DFT results

Sr3MgZr4As8O32 (Cm), (20-1) slab / GGA-PBEsol / surface formation energy: 0.57 J m⁻²
EuZn2Sn2 (P4/nmm) / r²SCAN+rVV10 / formation enthalpy: -0.42 eV/atom
CoNb4Ge (P4/mcc), (100) slab / r²SCAN / r2SCAN molecular adsorption energy of H2: -0.56 eV
Cu2YTe3 (C2/m) / r²SCAN+rVV10 / atomic volume: 25.8 Å³/atom
Al3Sr3N5 (P-1), neutral Vac_{N} center, under nitrogen-rich conditions / r²SCAN / ΔE_f: 4.18 eV
RhPt3Si8 (Pm-3m), (110) surface / r²SCAN / surface formation energy: 1.22 J m⁻²
Al2NbTi3 (P-3m1), (10-13) slab / r²SCAN / E_vac − E_F: 4.03 eV
Ag2BaTlTe4 (I4mm) / r²SCAN / ρ: 7.07 g/cc / energy above the convex hull of competing phases: 2 meV atom⁻¹ / energy of cohesion: 3.03 eV/atom / density of states at the Fermi level: 0.22 per eV per atom